crystal	symmetry	theory	highest O NQR frequency [MHz]
CoRh2O4	Fd-3m	r²SCAN+U	0.018